As2Se3 (#12), tungsten substituting for arsenic (W_As), on the 4i site with 6 Se neighbours at a mean 2.68 Å by r²SCAN+rVV10 (remark: the spin is unsure) -> W site-projected magnetic moment inside the PAW augmentation sphere, defect charge -4 0.78 μ_B
zincblende ZnSe (#216), tungsten in an interstitial position (W_i) by r2SCAN meta-GGA (remark: the spin is unsure; a lower state may be missing) -> W site-projected magnetic moment inside the PAW augmentation sphere, defect charge +1 0.81 μ_B
HfZrO4 (P-1), interstitial W, an ordered alloy by r2SCAN meta-GGA (remark: the spin is unsure; a lower state may be missing) -> W site-projected magnetic moment inside the PAW augmentation sphere, defect charge +5 0.63 μ_B, W site-projected magnetic moment inside the PAW augmentation sphere, defect charge +3 0.64 μ_B, W site-projected magnetic moment inside the PAW augmentation sphere, defect charge +1 0.74 μ_B